DFT results

Within r2SCAN with HSE06's shift, glassy 60In2O3–40Al2O3 (mol%) (remark: a learned potential made the glass) is found to have a calculated Tauc-plot optical bandgap of 2.81 eV and an index of refraction at 633 nm of 1.933.
glassy 64.1SiO2–14.7Na2O–13.5P2O5–7.7BaO (mol%) was studied in r2SCAN with HSE06's shift (remark: a learned potential made the glass), where its calculated Tauc-plot optical bandgap equals 6.68 eV and its index of refraction at 633 nm equals 1.497.
glassy 29Ta2O5–46.5ZrO2–24.5TiO2 (mol%) was studied in r2SCAN with HSE06's shift (remark: a learned potential made the glass), where its calculated Tauc-plot optical bandgap equals 4.42 eV and its index of refraction at 633 nm equals 2.194.
Within r2SCAN with HSE06's shift, glassy 68.3TiO2–22Nb2O5–9.8HfO2 (mol%) (remark: a learned potential made the glass) is found to have a calculated Tauc-plot optical bandgap of 4.13 eV and an index of refraction at 633 nm of 2.314.
Within r2SCAN with HSE06's shift, amorphous Ge29Si19Se52 (remark: a learned potential made the glass; this method failed a lab check: Tauc gap, between like materials) is found to have a calculated Tauc-plot optical bandgap of 1.13 eV.
glassy 67.1SiO2–9.2La2O3–17.3TiO2–6.4B2O3 (mol%) was studied in r2SCAN with HSE06's shift (remark: a learned potential made the glass), where its calculated Tauc-plot optical bandgap equals 4.82 eV and its index of refraction at 633 nm equals 1.693.
Within r2SCAN with HSE06's shift, glassy 46La2O3–54ZrO2 (mol%) (remark: a learned potential made the glass) is found to have a calculated Tauc-plot optical bandgap of 5.18 eV and an index of refraction at 633 nm of 2.099.
amorphous Ge20Te52S28 was studied in r2SCAN with HSE06's shift (remark: a learned potential made the glass; this method failed a lab check: Tauc gap, between like materials), where its calculated Tauc-plot optical bandgap equals 0.892 eV.
amorphous Zr51Ti49 oxide was studied in r2SCAN with HSE06's shift (remark: a learned potential made the glass), where its calculated Tauc-plot optical bandgap equals 4.21 eV and its index of refraction at 633 nm equals 2.292.
glassy 68.2La2O3–18.7Al2O3–13.1HfO2 (mol%) was studied in r2SCAN with HSE06's shift (remark: a learned potential made the glass), where its calculated Tauc-plot optical bandgap equals 5.28 eV and its index of refraction at 633 nm equals 2.011.
glassy 30.2Ta2O5–56.1HfO2–13.7Al2O3 (mol%) was studied in r2SCAN with HSE06's shift (remark: a learned potential made the glass), where its calculated Tauc-plot optical bandgap equals 4.93 eV and its index of refraction at 633 nm equals 2.029.
Within r2SCAN with HSE06's shift, glassy 30.5Al2O3–47.3ZrO2–22.1Ta2O5 (mol%) (remark: a learned potential made the glass) is found to have a calculated Tauc-plot optical bandgap of 5.05 eV and an index of refraction at 633 nm of 1.983.
Within r2SCAN with HSE06's shift, glassy 36.9Ta2O5–29.8TiO2–5Nb2O5–28.4TeO2 (mol%) (remark: a learned potential made the glass) is found to have a calculated Tauc-plot optical bandgap of 4.10 eV and an index of refraction at 633 nm of 2.205.
Within r2SCAN with HSE06's shift, glassy Ge43Te57 (remark: a learned potential made the glass; this method failed a lab check: Tauc gap, between like materials) is found to have a calculated Tauc-plot optical bandgap of 0.378 eV.
Within r2SCAN with HSE06's shift, glassy 43ZrO2–40.7HfO2–16.3La2O3 (mol%) (remark: a learned potential made the glass) is found to have a calculated Tauc-plot optical bandgap of 5.21 eV and an index of refraction at 633 nm of 2.101.
Within r2SCAN with HSE06's shift, amorphous Al37Hf36Si27 oxynitride with 10% N (remark: a learned potential made the glass) is found to have a calculated Tauc-plot optical bandgap of 5.00 eV and an index of refraction at 633 nm of 1.864.